Computed values

When the (101) surface of Ni5Cu (space group P4/mmm) (9.6 Å film) is calculated with LDA, the DOS near E_F (about ±0.2 eV) is 1.641 states/eV per atom, the spin polarisation of the electronic states near the Fermi level is -76.74 % and the max. atomic spin moment m_s is 0.692 Bohr magnetons.
When a H(i)^0 center in ZrNbAlC (space group P-6m2, No. 187) (32-atom cell) is calculated with r2SCAN+rVV10, the DOS near E_F (about ±0.4 eV) is 0.325 states/eV per atom.